Calculated properties

When a neutral Zn vacancy (site 3 of 3) in MgHgZn3S5 (space group Cm) (30-atom cell, from the pure elements) is calculated with SCAN (remark: doubtful: it includes the strain energy of another functional's geometry), the formation energy is 4.25 eV.
When a gallium substitutional on silicon (Ga_Si) in HfSiO₄ (space group F4̄3m, no. 216) (1 in 4) is calculated with MS2, the net μ_spin per cell is 1 μ_B and the maximum site-projected spin moment is 0.109 μ_B.